Computed values

crystal & space group & system & theory & result \\
\hline
tantalum(III) nitride (TaN) & - & (11-20)-oriented slab, ~7 Å thick & r²SCAN & density of states within about 0.2 eV of the Fermi energy 0.496 states/eV per atom \\
tetragonal AlAs3In2 & I-4m2 & As-site Se (next to 2 Al and 2 In), 1/15 substitution & r²SCAN & a 4.227 angstrom; unit cell dimension c 17.98 angstrom; mean dopant-site bond length (CN = 4) 2.671 angstrom; relative variation of the volume per atom 1.236 % \\
trigonal CsI2Tl & P-3m1 & (10-10)-oriented surface, 9.0 Å thick & GGA-PBE & CBM depth below vacuum 2.5 eV \\
trigonal CGeSiTi & P3m1 & neutral Ge self-interstitial, 36-atom cell, chemical potentials of the pure elements & PET-MAD-S 1.6 (machine-learned potential) & ΔE_f 1.5 eV \\